DFT results

| compound | system | method | remark | result |
|---|---|---|---|---|
| pristine (101) facet of anatase TiO2 | etch step CF3I(g) → CF3 (on 1 O and 1 Ti) + I (on 1 Ti) (CF3I breaking its C-I bond), 1.16 nm² surface cell | r²SCAN+rVV10 | charges from the smooth valence density | Σq_Bader (gas-derived atoms, TS) -0.05 e; combined Bader charge of the atoms originally in the gas phase, with the products still adsorbed 0.11 e |
| hydroxylated α-quartz SiO2(0001) (9.7 geminal silanols/nm²) | etch step (*O)2SiF2 + ClF3(g) → (*O)SiF3 + *OClF2 (ClF3 breaking the Si-O back bond), 1.44 nm² surface cell | r²SCAN+rVV10 | charges from the smooth valence density | combined Bader charge of the atoms originally in the gas phase, with the products still adsorbed -0.65 e |
| (0001) β-Si3N4 bearing 6.0 Si-H bonds and 6.0 NH groups per nm² | etch step (*N)2(*NH)SiH + H2O(g) → (*N)(*NH)SiH(OH) + *NH (H2O breaking the Si-N back bond (to *N)), 1.50 nm² surface cell | r²SCAN+rVV10 | charges from the smooth valence density | combined Bader charge of the atoms originally in the gas phase, with the products still adsorbed -0.40 e |
| bare hexagonal La2O3(0001) | etch step Br2(g) → Br and Br, at the surface (Br2 breaking its Br-Br bond), 1.20 nm² surface cell | r²SCAN+rVV10 | charges from the smooth valence density | combined Bader charge of the atoms originally in the gas phase, with the products still adsorbed -0.52 e |
| clean rutile SnO2(110) surface | etch step CF4(g) → CF3 (on 1 O) + F (on 1 Sn) (CF4 breaking its C-F bond), 1.29 nm² surface cell | r²SCAN+rVV10 | sensitive to the slab's thickness; charges from the smooth valence density | Σq_Bader (gas-derived atoms, TS) -0.01 e; combined Bader charge of the atoms originally in the gas phase, with the products still adsorbed -0.17 e |
| bare AlN(11-20) | reaction Ga(C2H5)3(g) → Ga(C2H5)2* + C2H5* (dissociative adsorption; Ga(C2H5)2 goes to the N atom and C2H5 to the Al atom) at two bonded surface atoms (bare Al and bare N), 1.07 nm² supercell | r²SCAN+rVV10 | charges from the smooth valence density | q_Bader of the atoms that came from the gas, at the transition state -0.28 e; Q_Bader (gas-derived atoms, adsorbed products) -0.30 e |
| fluorinated m-ZrO2(-111) at 18.0 F/nm² | etch step *ZrF4 + HCl(g) → *ZrF4-Cl + H (on 1 O), where Cl is shared with Zr (HCl splitting its H-Cl bond), before the step the site Zr has bonds of 1.97, 1.99 and 2.24 (to O) and 2.02, 2.07, 2.16 and 2.36 Å (to F), 1.33 nm² slab cell | r²SCAN+rVV10 | the saddle may be that of another motion; the surface is metastable, as it has a lower form; charges from the smooth valence density | Σq_Bader (gas-derived atoms, TS) 0.14 e |
| clean rutile GeO2(110) surface | etch step CF4(g) → CF3 (on 1 O) + F (on 1 Ge) (CF4 breaking its C-F bond), 1.07 nm² surface cell | r²SCAN+rVV10 | sensitive to the slab's thickness; charges from the smooth valence density | Σq_Bader (gas-derived atoms, TS) 0.05 e; combined Bader charge of the atoms originally in the gas phase, with the products still adsorbed -0.14 e |